* Sn₂IrCoMg₂ (space group P4̄m2, #115): vdW-DF-cx+SOC DOS near EF (about ±0.4 eV) 0.522 states/eV per atom
* PtSc₆Se₂ (space group P6̄2m, #189), Seᵢ⁰, supercell size: 27 atoms: GAM DOS near EF (about ±0.4 eV) 0.865 states/eV per atom
* HfTaV2Ge2 (space group P4mm), neutral Hf-on-V antisite, 24-atom cell: v2-sregTM DOS near EF (about ±0.4 eV) 0.463 states/eV per atom
* alpha-Sr2VO4 (space group I4/mmm), Lu substituting for Sr, 1 in 10: HSE06 hybrid DFT DOS near EF (about ±0.4 eV) 0.013 states/eV per atom, net spin magnetization integrated over the cell 6 μ_B, highest spin magnetic moment among all atomic sites 1.442 μ_B
* Ni₄LaSi₂ (space group I4/mcm, #140): HSEsol DOS near EF (about ±0.4 eV) 0.417 states/eV per atom
* Pd₃HfTe₇Se (space group P3m1, #156), S_Te (site 2 of 7), 1 in every 21 substituted: r2SCAN meta-GGA DOS near EF (about ±0.4 eV) 0.402 states/eV per atom
* Mg3ScNi4 (space group P4/mmm), neutral Sc vacancy, 32-atom cell: DFT (PBEsol) (remark: doubtful: the average over energy may be far from the value at the Fermi level itself, and can even change the other way) DOS near EF (about ±0.4 eV) 0.526 states/eV per atom
* BaPdSnSi2 (space group I4mm): r2SCAN meta-GGA DOS near EF (about ±0.4 eV) 0.331 states/eV per atom
* Y₃GeTe₂ (space group C2/m, #12), I_Te (site 1 of 3), 1 in every 12 substituted: DFT (PBEsol) DOS near EF (about ±0.4 eV) 0.343 states/eV per atom
* Sn₃AlZn₄Sr₂ (space group P4̄m2, #115): r2SCAN+SOC DOS near EF (about ±0.4 eV) 0.217 states/eV per atom
* Ir₃Fe (space group Pm3̄m, #221): vdW-DF DOS near EF (about ±0.4 eV) 1.276 states/eV per atom, DOS spin polarization near EF 14.43 %
* A15 Nb3Pt (space group Pm-3n), Rh substituting for Pt, 1 in 8: r2SCAN meta-GGA DOS near EF (about ±0.4 eV) 1.038 states/eV per atom
* NiFeHf₆ (space group C2/m, #12), Hᵢ⁰, supercell size: 32 atoms: HSE06 hybrid DFT DOS near EF (about ±0.4 eV) 0.715 states/eV per atom
* Ga₉Au₁₀Zn₂Sb₉ (space group Cm, #8), middle pair: DFT (PBEsol) DOS near EF (about ±0.4 eV) 0.366 states/eV per atom
* InCu₂O₄ (space group I4₁/a, #88): MS-PBEl DOS near EF (about ±0.4 eV) 0.260 states/eV per atom, DOS spin polarization near EF 86.52 %, highest spin magnetic moment among all atomic sites 0.325 μ_B
* NiRhCa₂Ge₂ (space group P4̄m2, #115), V_Ni⁰, supercell size: 24 atoms: HSE06 hybrid DFT DOS near EF (about ±0.4 eV) 0.534 states/eV per atom